Crystal; Case; Functional; Remark; Upper bound on log10(k∞/s⁻¹) at 200 °C; Upper bound on log10(k∞/s⁻¹) at 300 °C; Upper bound on log10(k∞/s⁻¹) at 400 °C
gas-phase reaction Cu(hfac)(PF3) → Cu(hfac) + PF3; hfac: hexafluoroacetylacetonato; a collision-limit estimate on ωB97M(2)//PBE0-D3(BJ); not checked against measurements; 0.8; 3.9; 6.0
gas-phase reaction B2H6 → 2 BH3; -; a collision-limit estimate on r2SCAN-D4//PBE0-D3(BJ); not checked against measurements; -3.2; 0.4; 2.9
gas-phase reaction TiMe(NMe2)3 → Ti(NMe2)3 + Me; -; a collision-limit estimate on PBE0-D3(BJ); not checked against measurements; -10.8; -5.8; -2.3
gas-phase reaction ZnMe(NEt2) → Zn(NEt2) + Me; -; a collision-limit estimate on ωB97M-V//PBE0-D3(BJ); not checked against measurements; -17.6; -11.3; -6.9
gas-phase reaction AlHEt2 → AlEt2 + H; -; a collision-limit estimate on r2SCAN-D4//PBE0-D3(BJ); not checked against measurements; -21.1; -14.6; -10.0
gas-phase reaction BiH3 → BiH2 + H; -; a collision-limit estimate on PBE0-D3(BJ); not checked against measurements; -9.7; -5.1; -1.8
the gas-phase reaction Ti(NCO)(OMe)3 → Ti(OMe)3 + NCO; -; a collision-limit estimate on ωB97M(2)//PBE0-D3(BJ); not checked against measurements; -27.0; -18.7; -12.8
gas-phase reaction GeMe3(CH2tBu) → GeMe3 + CH2tBu; -; a collision-limit estimate on ωB97M(2)//PBE0-D3(BJ); not checked against measurements; -16.1; -9.8; -5.3
the gas-phase reaction AuMe3(C2Me2) → AuMe3 + butyne; C2Me2: 2-butyne, butyne: 2-butyne; a collision-limit estimate on ωB97M-V//PBE0-D3(BJ); not checked against measurements; 8.9; 10.5; 11.6
the gas-phase reaction BHEt2 → BEt2 + H; -; a collision-limit estimate on PBE0-D3(BJ); not checked against measurements; -28.9; -20.9; -15.3
the gas-phase reaction BMe2Et → BMeEt + Me; -; a collision-limit estimate on CCSD(T)//PBE0-D3(BJ); not checked against measurements; -28.4; -20.1; -14.3
the gas-phase reaction PH2(NEt2) → PH2 + NEt2; -; a collision-limit estimate on ωB97M(2)//PBE0-D3(BJ); not checked against measurements; -11.8; -6.4; -2.7
gas-phase reaction BH3(NHMe2) → BH3 + HNMe2; -; a collision-limit estimate on ωB97M(2)//PBE0-D3(BJ); not checked against measurements; 1.1; 4.0; 6.1
the gas-phase reaction TiF2(OH)2 → TiF2(OH) + OH; -; a collision-limit estimate on PBE0-D3(BJ); not checked against measurements; -29.8; -21.6; -15.9
gas-phase reaction InMe(OMe)2 → In(OMe)2 + Me; -; a collision-limit estimate on ωB97M-V//PBE0-D3(BJ); not checked against measurements; -11.7; -6.6; -3.1
the gas-phase reaction SiH2Me2 → SiHMe2 + H; -; a collision-limit estimate on ωB97M(2)//PBE0-D3(BJ); not checked against measurements; -26.3; -18.7; -13.4